Computed values

MgGa₂GeN₄ (No. 31), temperature: 300, mass of: Mg, mass: 70.0
functional: Boltzmann equation in r²SCAN+rVV10, with Mg's mass set to 70
Tr(κ_ph)/3 at T = 300 K from the phonon Boltzmann equation at the r2SCAN level, with one atomic species assigned a different mass: 85.23 W/(m·K)
r2SCAN Boltzmann-transport lattice thermal conductivity κ_l along the best-conducting direction at 300 K after mass substitution on one element: 87.20 W/(m·K)
lattice thermal conductivity along the least conductive direction at 300 K (BTE, r2SCAN, one element's atomic mass modified): 84.15 W/(m·K)
κ_L,max/κ_L,min at 300 K (r²SCAN, BTE, mass of one element modified): 1.04
isotopically pure average lattice thermal conductivity at 300 K (r2SCAN, BTE, one element's mass changed): 96.96 W/(m·K)
mean relative phonon linewidth at 300 K (BTE, r2SCAN, one element's mass changed): 0.37 %

WMoO6 (R3), temperature: 300, mass of: W, mass: 96.0
functional: Boltzmann equation in r²SCAN, with W's mass set to 96
Tr(κ_ph)/3 at T = 300 K from the phonon Boltzmann equation at the r2SCAN level, with one atomic species assigned a different mass: 4.70 W/(m·K)
r2SCAN Boltzmann-transport lattice thermal conductivity κ_l along the best-conducting direction at 300 K after mass substitution on one element: 4.85 W/(m·K)
lattice thermal conductivity along the least conductive direction at 300 K (BTE, r2SCAN, one element's atomic mass modified): 4.62 W/(m·K)
κ_L,max/κ_L,min at 300 K (r²SCAN, BTE, mass of one element modified): 1.05
isotopically pure average lattice thermal conductivity at 300 K (r2SCAN, BTE, one element's mass changed): 4.71 W/(m·K)
mean relative phonon linewidth at 300 K (BTE, r2SCAN, one element's mass changed): 1.95 %

ScRhO3 (R3c), temperature: 300, grain: 20, mass of: Sc, mass: 102.9
functional: Boltzmann equation in r²SCAN, with Sc's mass set to 102.9
Tr(κ_ph)/3 at T = 300 K from the phonon Boltzmann equation at the r2SCAN level, with one atomic species assigned a different mass: 21.81 W/(m·K)
r2SCAN Boltzmann-transport lattice thermal conductivity κ_l along the best-conducting direction at 300 K after mass substitution on one element: 26.33 W/(m·K)
lattice thermal conductivity along the least conductive direction at 300 K (BTE, r2SCAN, one element's atomic mass modified): 19.55 W/(m·K)
κ_L,max/κ_L,min at 300 K (r²SCAN, BTE, mass of one element modified): 1.35
isotopically pure average lattice thermal conductivity at 300 K (r2SCAN, BTE, one element's mass changed): 21.82 W/(m·K)
mean relative phonon linewidth at 300 K (BTE, r2SCAN, one element's mass changed): 1.03 %

La₃YSn₄O₁₄ (No. 166), temperature: 300, mass of: Y, mass: 20.0
functional: Boltzmann equation in r²SCAN, with Y's mass set to 20
Tr(κ_ph)/3 at T = 300 K from the phonon Boltzmann equation at the r2SCAN level, with one atomic species assigned a different mass: 2.31 W/(m·K)
r2SCAN Boltzmann-transport lattice thermal conductivity κ_l along the best-conducting direction at 300 K after mass substitution on one element: 3.32 W/(m·K)
lattice thermal conductivity along the least conductive direction at 300 K (BTE, r2SCAN, one element's atomic mass modified): 1.80 W/(m·K)
κ_L,max/κ_L,min at 300 K (r²SCAN, BTE, mass of one element modified): 1.84
isotopically pure average lattice thermal conductivity at 300 K (r2SCAN, BTE, one element's mass changed): 2.31 W/(m·K)
mean relative phonon linewidth at 300 K (BTE, r2SCAN, one element's mass changed): 7.90 %